Calculated properties

With PBE0-D3(BJ)/SMD//B3LYP-D4, we obtain for the aqueous cleavage of the Si-N bond of SiF3-NHSi(NH2)3 (a cluster model of silicon nitride) by OH⁻ (3 further explicit waters, etchant at 1 mol/L, an alternative to the lowest path found, associative path) (remark: this method missed its lab check; ωB97M-V's Si-N barriers are far below those from measured etch rates) a Gibbs energy barrier at 25 °C (largest rise from the reactants or any minimum reached first) of 56.0 kJ/mol.

Calculations on Si–N bond cleavage by F⁻ in the silicon nitride cluster model Si(OH)3-NHSiH3 in aqueous solution (4 further explicit waters, etchant at 1 mol/L, an alternative to the lowest path found, associative path) with PBE0-D3(BJ)/SMD//B3LYP-D4 (remark: this method missed its lab check; ωB97M-V's Si-N barriers are far below those from measured etch rates) yield a Gibbs energy barrier at 25 °C (largest rise from the reactants or any minimum reached first) of 57.0 kJ/mol.

Calculations on the aqueous cleavage of the Si-H bond of SiH2(CH3)-H (a cluster model of hydrogen-rich SiC or SiCO) by HF (3 further explicit waters, etchant at 1 mol/L, direct path with no adduct) with r2SCAN-D4/SMD//B3LYP-D4 (remark: this method missed its lab check) yield a Gibbs energy barrier at 25 °C (largest rise from the reactants or any minimum reached first) of 85.8 kJ/mol and a log10 of the Eyring rate per bond in s⁻¹ (25 °C, 1 mol/L of etchant) of -2.2.

Calculations on the aqueous oxidation of the Ge-H bond of GeH3-H by H2O2 with F⁻ (3 further explicit waters, etchant at 1 mol/L, its parts already together, one-step oxidation) with ωB97M-V/C-PCM//B3LYP-D4 (remark: this method missed its lab check; probably too high, as this functional overestimates saddles with a long O-O bond; ωB97M-V's barriers for Ge and SiGe are far above those from measured etch rates) yield a Gibbs energy barrier at 25 °C (largest rise from the reactants or any minimum reached first) of 176.4 kJ/mol and a log10 of the Eyring rate per bond in s⁻¹ (25 °C, 1 mol/L of preassociated etchant) of -18.1.

Calculations on the reaction of F⁻ and NH4⁺ with Ge(GeH3)3-GeH3 in water breaking the Ge-Ge bond (cluster model of Ge) (3 further explicit waters, etchant at 1 mol/L, its parts already together, direct path with no adduct) with LC-ωPBE-D3(BJ)/SMD//B3LYP-D4 (remark: this method missed its lab check; ωB97M-V's barriers for Ge and SiGe are far above those from measured etch rates) yield a Gibbs energy barrier at 25 °C (largest rise from the reactants or any minimum reached first) of 182.4 kJ/mol and a log10 of the Eyring rate per bond in s⁻¹ (25 °C, 1 mol/L of preassociated etchant) of -19.2.

With ωB97M-V/SMD//B3LYP-D4, we obtain for the aqueous reaction Si(NHSiH3)F2-NHSiH3 + H2F3⁻ (Si–N scission, SiN_x cluster model) (3 further explicit waters, etchant at 1 mol/L, associative path) (remark: this method missed its lab check; rough, as its top isn't a saddle; ωB97M-V's Si-N barriers are far below those from measured etch rates) a Gibbs energy barrier at 25 °C (largest rise from the reactants or any minimum reached first) of 54.4 kJ/mol and a log10 of the Eyring rate per bond in s⁻¹ (25 °C, 1 mol/L of etchant) of 3.3.

Calculations on the rupture of the silicon–silicon bond in a SiH2F-SiH3 cluster representing silicon by HF together with H3O⁺ in aqueous medium (3 further explicit waters, etchant at 1 mol/L, its parts already together, an alternative to the lowest path found, direct path with no adduct) with ωB97M-V/SMD//B3LYP-D4 (remark: this method missed its lab check) yield a Gibbs energy barrier at 25 °C (largest rise from the reactants or any minimum reached first) of 117.3 kJ/mol.

With LC-ωPBE-D3(BJ)/SMD//B3LYP-D4, we obtain for HF-induced Si–Si bond scission in the silicon model cluster SiH2(SiH3)–SiH3 in the aqueous phase (6 further explicit waters, etchant at 1 mol/L, an alternative to the lowest path found, direct path with no adduct) (remark: this method missed its lab check) a Gibbs energy barrier at 25 °C (largest rise from the reactants or any minimum reached first) of 121.7 kJ/mol.

With ωB97M-V/C-PCM//B3LYP-D4, we obtain for the aqueous cleavage of the Sn-O bond of Sn(CH3)(OH)2-OSn(OH)2CH3 (a cluster model of a tin-oxo resist) by HO2⁻ (keeping its O-O bond) (3 further explicit waters, etchant at 1 mol/L, a path on which the metal first binds the new group) (remark: this method missed its lab check; a lower path may exist; the metal has fewer neighbors than in many solids, so may react far more easily than its film; the metal may hold too few waters; ωB97M-V's barriers on metals are below measured ones; forms with a further bridge, which can be much lower, were left out) a Gibbs energy barrier at 25 °C (largest rise from the reactants or any minimum reached first) of 36.0 kJ/mol and a log10 of the Eyring rate per bond in s⁻¹ (25 °C, 1 mol/L of etchant) of 6.5.

Calculations on the aqueous oxidation of the Ge-Si bond of GeH2-Si on an edge of a ten-atom cage cut from silicon and capped with H, as on a (100) face, with Si elsewhere (a cluster model of SiGe) by peracetic acid (3 further explicit waters, etchant at 1 mol/L, multistep oxidation) with ωB97M-V/C-PCM//B3LYP-D4 (remark: this method missed its lab check; ωB97M-V's barriers for Ge and SiGe are far above those from measured etch rates) yield a Gibbs energy barrier at 25 °C (largest rise from the reactants or any minimum reached first) of 126.1 kJ/mol and a log10 of the Eyring rate per bond in s⁻¹ (25 °C, 1 mol/L of etchant) of -9.3.

Calculations on the H3PO4-induced splitting of the Si–N bond in a water-solvated silicon nitride cluster (Si(NHSiH3)2(NH2)-NH2) (3 further explicit waters, etchant at 1 mol/L, associative path) with r2SCAN-D4/SMD//B3LYP-D4 (remark: this method missed its lab check; rough, as its top isn't a saddle; ωB97M-V's Si-N barriers are far below those from measured etch rates) yield a Gibbs energy barrier at 25 °C (largest rise from the reactants or any minimum reached first) of 19.9 kJ/mol and a log10 of the Eyring rate per bond in s⁻¹ (25 °C, 1 mol/L of etchant) of 9.3.

With ωB97M-V/SMD//B3LYP-D4, we obtain for the aqueous cleavage of the Si-C bond of SiF3-C≡CH (a cluster model of a low-k film, as made or after a plasma) by water (3 further explicit waters, in pure water, associative path) (remark: this method missed its lab check) a Gibbs energy barrier at 25 °C (largest rise from the reactants or any minimum reached first) of 78.1 kJ/mol and a log10 of the Eyring rate per bond in s⁻¹ (25 °C, in pure water) of -0.9.

Calculations on the aqueous etch step in which water, assisted by NH3, cleaves the Si-Si bond of the Si cluster model SiH(OH)2-SiH3 (3 further explicit waters, etchant at 1 mol/L, associative path) with PBE0-D3(BJ)/SMD//B3LYP-D4 (remark: this method missed its lab check) yield a Gibbs energy barrier at 25 °C (largest rise from the reactants or any minimum reached first) of 49.7 kJ/mol and a log10 of the Eyring rate per bond in s⁻¹ (25 °C, 1 mol/L of etchant) of 4.1.

Calculations on Si–H oxidation in Si(SiH3)(OH)2–H (Si cluster model) by H2SO5(aq) (3 further explicit waters, etchant at 1 mol/L, its parts already together, an alternative to the lowest path found, one-step oxidation) with ωB97M-V/C-PCM//B3LYP-D4 (remark: this method missed its lab check; probably too high, as this functional overestimates saddles with a long O-O bond) yield a Gibbs energy barrier at 25 °C (largest rise from the reactants or any minimum reached first) of 129.9 kJ/mol.

With ωB97M-V/SMD//B3LYP-D4, we obtain for the aqueous cleavage of the Si-N bond of Si(NH2)2F-N(SiH3)2 (a cluster model of silicon nitride) by water (helped by H3PO4) (3 further explicit waters, etchant at 1 mol/L, associative path) (remark: this method missed its lab check; probably overstates the barrier, as another protonated group would leave first; counts from a minimum that may not be reached; ωB97M-V's Si-N barriers are far below those from measured etch rates) a Gibbs energy barrier at 25 °C (largest rise from the reactants or any minimum reached first, even off the path) of 39.0 kJ/mol and a log10 of the Eyring rate per bond in s⁻¹ (25 °C, 1 mol/L of etchant) of 6.0.

With PBE0-D3(BJ)/SMD//B3LYP-D4, we obtain for the cleavage of the Ge–Ge bond in Ge(OH)F2-GeH3 (Ge cluster model) by F⁻ in aqueous solution (3 further explicit waters, etchant at 1 mol/L, an alternative to the lowest path found, associative path) (remark: this method missed its lab check; the vibrations don't confirm a saddle; ωB97M-V's barriers for Ge and SiGe are far above those from measured etch rates) a Gibbs energy barrier at 25 °C (largest rise from the reactants or any minimum reached first) of 142.5 kJ/mol.